Simulation summary

GGA-PBEsol predicts that Zr8SiC3 in R-3m (at p = 8 GPa) has a density of states within about 0.4 eV of the Fermi level of 0.561 states/eV per atom.